First-principles data

We ran r²SCAN on the (101̄0) surface plane of Cu₄Ti₃Ge₂ (space group P6̄2m, hexagonal) (10.6 Å slab) and found that its surface formation energy is 2.0 J/m². When the (100) surface of GdIr2Si2 (space group I4/mmm) (4.0 Å film) is calculated with PBEsol+SOC (remark: not the ground state), the WF is 4.5 eV. We ran r²SCAN on Fe5Sn (space group P-3m1) and found that its density of states within about 0.2 eV of the Fermi energy is 0.524 states/eV per atom, its spin polarization P close to the Fermi level is -34.59 % and its maximum local spin moment is 2.880 μ_B. When MgBa₃Ge₂ (space group Ibam, orthorhombic) is calculated with PBEsol, the calculated E_gap is 0.0 eV. We ran r²SCAN+SOC on neutral F in an interstitial position in Al₂In₃N₃As₂ (space group Cm, monoclinic) (30-atom host supercell) and found that its density of states within about 0.4 eV of the Fermi energy is 0.070 states/eV per atom. We ran r²SCAN+SOC on a neutral Zr-on-Cu antisite defect in CuZr₄Mg (space group P4/mmm, tetragonal) (24-atom supercell, referenced to the pure elements) and found that its energy of formation is 1.8 eV. We ran SG4 on a thin (100)-oriented layer of Cu₃Pd (thickness ≈ 7 Å) and found that its density of states within about 0.2 eV of the Fermi energy is 0.360 states/eV per atom. When the (010) surface plane of CuCsAs (space group C2/m, monoclinic) (4.1 Å slab) is calculated with r²SCAN+SOC, the electron affinity is 2.7 eV.